Calculated properties

Crystal  Space group  Functional  Surface formation energy [J m⁻²]
hexagonal Mn-Pd compound MnPd$_5$(0001)  #189  r²SCAN  1.48